Computed values

[transition-state theory on r2SCAN+rVV10] a-Si3N4 with 4.3 NH2/nm² and 4.3 NH/nm², tricarbonyl(trimethylenemethane)ruthenium adsorbed on a full inhibitor layer of CF3COOH (bound by CF3COOH + NH2* → C2O2F3* + NH3; 3.4 per nm²), less one molecule per cell,, cell footprint 1.16 nm², gas pressure set to 10 Pa (remark: not checked against measurements; one patch of a glass that a learned potential made; the slab has a lower form; with estimated vibrations): lg θ_eq for molecular adsorption at 250 °C, with no reactions considered = -7.0